{"formula": "formation of C* and O* from surface-bound CO on the (110) facet of Mo with preadsorbed Br at an areal density of 6.2 nm⁻²", "case": "slab cell with a surface area of 1.12 nm²", "xc": "optB88-vdW//rev-vdW-DF2", "remark": "the same calculation in rev-vdW-DF2 missed its lab check on clean surfaces' barriers; the barrier may be too high, as the path starts above the reactants' lowest state; any barrier to entering the layer is left out", "ETS relative to the gas-phase reactant [eV]": -0.71}
{"formula": "amorphous GeSe2 network", "case": "reaction Se-Se + HBr → Se-Br + H-Se of one molecule with one Se-Se bond, 3 typical bonds, averaged", "xc": "PBE0-D3(BJ) on r2SCAN+rVV10 geometries", "remark": "the same calculation in r2SCAN+rVV10 missed its lab check on reaction energies; a learned potential made the glass; many such bonds gave no path; at some sites the attacked bond doesn't fully break; at some sites it includes a lasting rearrangement of the glass", "reaction energy relative to the gas-phase molecule and the pristine glass (negative = exothermic) [eV]": 0.24}
{"formula": "TiAl", "sg": "P4/mmm, no. 123", "case": "V_Al–He complex, He, CN = 5 Ti + 7 Al, one Ti atom relocated from its own site to an Al site, E_sol including vacancy formation, vs He gas and the pure element Al", "xc": "r²SCAN", "remark": "not checked against measurements; run without spin, though r2SCAN would give the crystal moments", "heat of solution without zero-point correction [eV]": 4.45, "zero-point-corrected energy of solution ΔE_sol [eV]": 4.51}
{"formula": "C diffusion along the Σ13 (31-40)[0001] symmetric tilt grain boundary in hcp Ru", "xc": "GGA-PBEsol", "remark": "the same calculation in r2SCAN missed its lab check", "E(substitutional C) − E(most stable C state there) [eV]": 1.06, "energy of the C interstitial relative to the lowest-energy C configuration there [eV]": 0.00}
{"formula": "amorphous 1:3:6 indium-gallium-zinc oxide", "case": "nearest metal to an H on metal at an O vacancy holding one H (charge +1)", "xc": "HSE06 ΔSCF on r2SCAN geometries", "remark": "not checked against measurements; a learned potential made the glass; some sites include a lasting rearrangement of the glass", "1σ of the Ga 2p CLS (N = 13 sites with Ga as that atom) [eV]": 0.26, "1σ of the Zn 2p CLS (N = 9 sites with Zn as that atom) [eV]": 0.20}
{"formula": "a-Al2O3 (7.2 OH/nm²)", "case": "C atom (bonded to 2 H, N and C; one of 4 alike) of intact adsorbed SiH2(NEt2)2, adsorption density 0.45 nm⁻²", "xc": "HSE06 ΔSCF on r2SCAN+rVV10 geometries", "remark": "not checked against measurements; one small patch, and a learned potential made the glass; the surface is metastable, as it has a lower form", "ΔEB C 1s (ref. C bonded to 2 H, N and C in gaseous BDEAS) [eV]": -0.09}
{"formula": "TaN", "sg": "P-6m2", "case": "cleavage through a sheet of interstitial B in the (10-10) plane, WC-type structure, 2.95 B per nm² or 1 per 4 primitive cells of the plane, neutral cell, cut between atomic planes 1.70 Å apart, with N outermost on one side and Ta on the other", "xc": "r²SCAN", "remark": "r2SCAN probably overstates the clean faces' magnetism", "unrelaxed W_sep at large separation [J/m2]": 5.867}
{"formula": "C-type Sc2O3", "case": "Ag_i defect", "xc": "r2SCAN with HSE06 band edges", "remark": "a lower state may be missing; less sure for a partly filled d or f shell; the host's gap may be too narrow", "double donor level (+2/+1) above Ev [eV]": 1.17, "double donor level (+2/+1) below Ec [eV]": 4.52}
{"formula": "Al7BN8", "sg": "Cm, no. 8", "case": "Nb_B defect, ordered alloy", "xc": "DD-RSH-CAM", "nearest-neighbour distance dNN of Nb (neighbour: N), charge +2 [Å]": 1.93, "Nb off-site displacement, q = +2 [Å]": 0.14, "nearest-neighbour distance dNN of Nb (neighbour: N), charge +1 [Å]": 1.96, "Nb off-site displacement, q = +1 [Å]": 0.25, "nearest-neighbour distance dNN of Nb (neighbour: N), charge 0 [Å]": 2.08, "Nb off-site displacement, q = 0 [Å]": 0.32}
{"formula": "amorphous In-Ga oxide (In:Ga = 3:1)", "case": "O atom (bonded to 4 In at 2.12 to 2.25 Å), defect-free, quenched sample 8", "xc": "r²SCAN", "remark": "such values missed their lab check; a learned potential made the glass", "¹⁷O C_Q [MHz]": 3.08, "electric-field-gradient (EFG) asymmetry η": 0.39}
{"formula": "initially clean a-InGaZnO4 carrying 6.0 HCl per square nanometre", "case": "recoil ejection of Cl from the surface, Cl atom 0.59 Å below the topmost atom, with 1 Cl-Zn bond to the surface, 5.093 eV recoil along the outward surface normal, 1.16 nm² cell, 0 K, single trajectory", "xc": "r2SCAN molecular dynamics", "remark": "a learned potential made the glass", "potential energy gained by the system at time 101.8 fs [eV]": 3.65}
{"formula": "monoclinic HfO2", "sg": "P21/c, no. 14", "case": "F_O–Lu_Hf pair, charge -1, spin 1/2, on the O site with 3 Hf at a mean 2.08 Å, about C1 symmetry, nucleus: Hf with 7 O at 2.07 to 2.25 Å, 3.2 Å from the atom with the most spin", "xc": "r2SCAN on HSE06 geometries", "Voronoi atomic spin population ρ [electrons]": 0.157}
{"formula": "cubic diamond (C)", "case": "B_i defect, zero net charge, N↑ − N↓ = 1", "xc": "PBEsol (partly with r2SCAN force constants) + T-matrix", "remark": "not checked against measurements; leaves out scattering by the defect's spin or reorientation; from a small supercell, whose images affect the defect strongly", "minimum resonant phonon-scattering frequency, sharp or broad, from the phase shifts δ(ω) [THz]": 8.8}
{"formula": "MgZnO2 (Pmc21) with Hf on 6.25% of the Mg sites (1.3×10²¹ cm⁻³)", "case": "ordered alloy, periodic array of neutral dopants, at the undoped r2SCAN lattice", "xc": "r²SCAN", "remark": "the same calculation in HSE06 missed its lab check", "[m_opt(SOC) − m_opt(no SOC)]/m_opt(no SOC) for the rigid-band pristine host with the same number of electrons [%]": 0.0}
{"formula": "gaseous Hf(vinyl)(NMe2)3⁺", "case": "doublet, cation of: tris(dimethylamido)(vinyl)hafnium", "xc": "ωB97X-D3(BJ)", "center-to-ligand Hf-C separation [Å]": 2.176, "minimum center–ligand bond length r(Hf–N) [Å]": 1.996, "longest centre–ligand distance r_max(Hf–N) [Å]": 2.239, "minimum C-Hf-N angle [°]": 108, "θ_max(C–Hf–N) [°]": 116, "minimum N-Hf-N angle [°]": 97}
{"formula": "aqueous-phase reaction of OH⁻ and N(CH3)4⁺ with the silicon cluster model Si(SiH3)3-SiH3 that breaks the Si–Si bond", "case": "3 more waters included explicitly, 1 mol dm⁻³ etchant with its components already associated, proceeds associatively", "xc": "ωB97M-V/C-PCM//B3LYP-D4", "remark": "this method missed its lab check", "Gibbs free energy change from the separated reactants to the product complex at 25 °C [kJ mol⁻¹]": -57.1}
{"formula": "amorphous In-Ga-Zn oxide (In:Ga:Zn = 1:2:1)", "case": "O atom (bonded to 1 In, 1 Ga and 1 Zn; 3.31 Å from the defect) at interstitial H (charge -1; as a hydroxyl; nearest metals Ga at 2.3 Å, Ga at 2.4 Å, In at 2.5 Å, Ga at 2.6 Å and In at 2.9 Å)", "xc": "LAK on r2SCAN geometries", "remark": "such values missed their lab check; a learned potential made the glass; metals trap two of the electrons, and in HSE06 such forms are almost never as stable as charge +1; includes a lasting rearrangement of the glass", "¹⁷O C_Q [MHz]": 4.57}
{"formula": "amorphous 1:3:2 indium-gallium-zinc oxide", "case": "O atom (bonded to 2 Ga and 1 Zn; 2.93 Å from the defect) at interstitial H (charge +1; as a hydroxyl; nearest metals Ga at 2.4 Å, In at 2.6 Å, Ga at 2.7 Å, Zn at 2.9 Å and Ga at 3.2 Å)", "xc": "LAK on r2SCAN geometries", "remark": "such values missed their lab check; a learned potential made the glass", "¹⁷O C_Q [MHz]": -4.31}
{"formula": "α-cristobalite SiO2(101) surface with 4.9 single silanol groups per nm²", "case": "band of the skeletal bend at N bonded to two C and Hf (mixed with the Hf-N stretch of N bonded to two C and Hf; rock of CH3 bonded to N; one mode per cell) at the reacting site after the step O-H* + HfCp(NMe2)3 → O-Hf(NMe2)3* + CpH, 1.6 nm² per periodic cell", "xc": "rev-vdW-DF2", "remark": "such values missed their lab check in r2SCAN+rVV10; the product may have lower forms", "harmonic wavenumber [cm^-1]": 502}
{"formula": "bare tetragonal SrTiO3(001), SrO-ended", "case": "ordered monolayer of the carboxylic acid C7H6O2 (R-COOH → RCOO* + H*, R = phenyl, H* on a surface anion), 2.2 molecules per nm², 2 per cell", "xc": "rev-vdW-DF2", "number of adsorbate–surface bonds averaged over the molecules [per molecule]": 2.5, "average O–Sr bond length (molecule–surface) [Å]": 2.50, "adsorbate–surface C–Sr bond length [Å]": 3.24}
{"formula": "amorphous 5:1:6 indium-gallium-zinc oxide", "case": "In atom (bonded to 6 O; 3.72 Å from the defect) at an O vacancy (charge +2; the missing O was bonded to 1 In and 3 Zn; nearest metals Zn at 2.2 Å, In at 2.3 Å, Zn at 2.3 Å, Zn at 2.9 Å and Zn at 3.7 Å)", "xc": "r²SCAN", "remark": "not checked against measurements; a learned potential made the glass; includes a lasting rearrangement of the glass; without the cell's charged background, about 0.2 eV higher per unit of positive charge; with the core hole its sign may differ", "In 1s binding energy shift in the initial-state approximation, relative to the In mean in the pristine film [eV]": 0.19, "initial-state indium 1s core-electron binding energy minus that of the same atom without the defect [eV]": 0.17}
{"formula": "c-Si", "case": "Mg_i defect, charge +1, Td symmetry, atom: the defect's Mg, with 10 Si as neighbours", "xc": "r²SCAN", "remark": "a nearby empty level may soften the modes too much; may depend on the cell's size and k-points", "ωE (stiffest axis, all other atoms clamped) [cm^-1]": 317, "Einstein wavenumber along the intermediate principal axis (all other atoms fixed) [cm^-1]": 314, "Einstein-oscillator wavenumber ν̃_E for one atom vibrating along its axis of smallest force constant in an otherwise rigid lattice [cm^-1]": 313}
{"formula": "thermal atomic layer deposition of Co on Co(0001) using Co(tmeda)Cl2 followed by (CH3)2NNH2", "case": "doses: 10 Pa for 2 s then 100 Pa for 10 s, with 5 s purges, tmeda: tetramethylethylenediamine", "xc": "a mean-field microkinetic model on RPBE//rev-vdW-DF2 (worse than guessing on published processes)", "remark": "this model missed its lab check; the model has no sink for the precursor's carbon, so any that stays limits growth; saturation is unsure, as dense layers rebuild the surface; no growth of Co, with solid C favoured; that may be false, as this functional puts deposition too far uphill", "net areal density of Co atoms added per cycle at 100 °C [atoms/nm²]": 0.00}
{"formula": "HfSi2", "sg": "Cmcm", "case": "free-standing 0.92 nm diameter [100] nanowire, 15 atoms per repeat, as Hf5Si10, 300 K, current along the wire", "xc": "r²SCAN", "remark": "not checked against measurements; partly reconstructed from the ideal cut; magnetic here, unlike the bulk, perhaps spuriously; its moments gain little, and may vanish with more k-points", "ballistic conductance G with a rigid -0.2 eV shift of the Fermi level [G₀]": 3.35, "ballistic conductance G with a rigid -0.1 eV shift of the Fermi level [G₀]": 2.25, "ballistic conductance G with a rigid +0.1 eV shift of the Fermi level [G₀]": 2.87, "ballistic conductance G with a rigid +0.2 eV shift of the Fermi level [G₀]": 3.54}
{"formula": "HfZrO4", "sg": "Pc", "case": "Y on Zr's site next to Y on Zr's site, polar orthorhombic phase, Hf and Zr in alternate (001) planes, charge -1, spin 1/2, about C1 symmetry, nucleus: Y with 8 O at 2.15 to 3.05 Å, part of the defect, 2.4 Å from the atom with the most spin", "xc": "HSE", "remark": "this charge is never the stable one", "Voronoi atomic spin population ρ [electrons]": -0.002, "Nd↑ − Nd↓ in the atom's PAW sphere [electrons]": -0.003}
{"formula": "AlAs", "sg": "F-43m, no. 216", "case": "H interstitial at the As-core 90° Shockley partial dislocation, Burgers vector 1/6⟨112⟩, line along ⟨110⟩, glide plane (111), core structure: glide set, with the double-period reconstruction, one defect per 16.1 Å of line", "xc": "r²SCAN", "distance between H and its closest neighboring atom at the core, charge -1 [Å]": 1.53, "Löwdin charge on H at the dislocation core in charge state -1 [e]": -0.01, "separation between the most favourable binding site and the centre of the dislocation core in charge state -1 [Å]": 1.8, "excess Voronoi volume of its most stable site in the clean dislocation core, for charge state -1 [%]": 2.2}
{"formula": "lone Pt adatom on Pt(111) strained biaxially by +1.5%", "xc": "GGA-PBEsol", "remark": "the same calculation in r2SCAN+rVV10 missed its lab check on metal adatoms", "adsorption energy relative to the free atom (negative = bound) [eV]": -5.162}
{"formula": "amorphous ternary oxide containing indium and gallium in a mole ratio of 1 to 1", "case": "Ga atom (neighbours O at 1.85, 1.85 and 1.92 Å; H at 1.54 Å; nearest metal In at 3.04 Å; 1.54 Å from the defect) at interstitial H (charge -1; as H on metal; nearest metals Ga at 1.5 Å, Ga at 2.6 Å, Ga at 2.9 Å, In at 2.9 Å and Ga at 3.0 Å)", "xc": "r²SCAN", "remark": "not checked against measurements; a learned potential made the glass; usually not the lowest form at this charge; includes a lasting rearrangement of the glass; without the cell's charged background, about 0.2 eV higher per unit of positive charge; with the core hole its sign may differ", "Ga 1s binding energy shift in the initial-state approximation, relative to the Ga mean in the pristine film [eV]": -0.35, "initial-state gallium 1s core-electron binding energy minus that of the same atom without the defect [eV]": -0.35}
{"formula": "reaction RuCp2* → Ru(cyclo[CCHCHCHCH])(Cp)* + H* on Al-terminated RuAl(100) precovered with 14.9 Al per nm²", "case": "slab cell with a surface area of 1.61 nm²", "xc": "RPBE//rev-vdW-DF2", "remark": "the layer is metastable; DFT didn't follow the whole path; it binds differently on the clean surface", "difference in gas-referenced transition-state energy between the covered and clean surfaces (covered − clean) [eV]": 0.23}
{"formula": "CH3CH2CH2CH3* dissociation to CH3CH2CH2CH2* + H* over Si-terminated HfSi(210) (lattice constants b < c < a)", "xc": "RPBE//rev-vdW-DF2", "remark": "the reactant is unbound in this method, so this means little", "ETS − EIS, with the adsorbed reactant as initial state [eV]": 1.26}
{"formula": "rupture of the B-O bond in the BSG cluster model B(OH)F-OSi(OH)3 by HF with H3PO4 (aq)", "case": "3 additional explicit solvent waters, etchant standard state 1 mol/L, etchant pieces together from the start, second alternative route, associative", "xc": "ωB97M-V/C-PCM//B3LYP-D4", "remark": "this method missed its lab check", "activation free energy at 25 °C (largest rise from the reactants or any earlier minimum) [kJ mol⁻¹]": 47.2}
{"formula": "4H-SiC", "sg": "P63mc, no. 186", "case": "complex of a Si-on-C antisite and vanadium replacing Si, 4H polytype, charge +3, Cs symmetry, local vibrational mode: the 3rd highest of 4, mostly of atoms other than the defect's Si, in a phonon gap", "xc": "r²SCAN", "remark": "its lab check passed, but had no case like this", "²⁸Si→³⁰Si isotope shift of the harmonic frequency for the defect's Si atom [cm^-1]": -0.7, "harmonic wavenumber shift on replacing ¹²C with ¹³C at a neighboring site 1.92 Å from the defect Si atom [cm^-1]": -8.7}